CCSD(T) with measured sublimation enthalpies and rev-vdW-DF2's formation energy of the solid gives MoI4(g) + 2 Si2H6(g) → MoSi2(s) + 2 SiI2(g) + 6 H2(g) a reaction enthalpy at 298 K of -1.95 eV. CCSD(T) with measured sublimation enthalpies gives the reaction NiCl2(g) + H2(g) → Ni(s) + 2 HCl(g) a reaction enthalpy at 298 K of -1.19 eV. CCSD(T) with measured sublimation enthalpies and rev-vdW-DF2's formation energy of the solid predicts that the reaction of 5 Ti(N(CH3)2)4 with 6 Si2Cl6, both gaseous, to give solid Ti5Si3 plus 9 SiCl4, 20 CH3NCH2 and 10 H2 in the gas phase has a reaction enthalpy at 298 K of 22.16 eV. ωB97M(2) with measured sublimation enthalpies predicts that the reaction Ru(cymene)(chd)(g) + 5 CH3CH2OH(g) → Ru(s) + 5 CH3CHO(g) + 8 C2H4(g) (chd: 1,3-cyclohexadiene, cymene: p-cymene) (remark: the same calculation in ωB97M-V missed its lab check) has a reaction enthalpy at 298 K of 7.34 eV. ωB97M-V with measured sublimation enthalpies gives the reaction Pt(acac)2(g) + 5 H2(g) → Pt(s) + 4 CO(g) + 6 CH4(g) (acac: acetylacetonate) (remark: this method missed its lab check) a reaction enthalpy at 298 K of -3.22 eV. ωB97M(2) with measured sublimation enthalpies predicts that the reaction Ir(acac)3(g) + 9 H2O(g) → Ir(s) + 15 CO(g) + 39/2 H2(g) (acac: acetylacetonate) (remark: the same calculation in ωB97M-V missed its lab check) has a reaction enthalpy at 298 K of 17.18 eV.